DFT results

compound; system; theory; remark; length of the shortest silicon–nickel bond [Å]; longest Si–Ni bond [Å]; Si(surface)-N(adsorbate) bond distance [Å]
pristine (010) facet of Pnma NiSi (smallest lattice constant b); "surface Si atom (bonded to 4 Ni, and to N of the adsorbate; 0.2 Å above the adsorbate-free surface's top heavy atom) beside intact adsorbed N2O, adsorbed at a surface density of 0.89 × 10¹⁴ per cm²"; r2SCAN+rVV10; "the thin slab distorts; the surface is metastable, as it has a lower form; at best metastable, as a reacted form is lower; a bond of the surface opens"; 2.30; 2.51; 1.79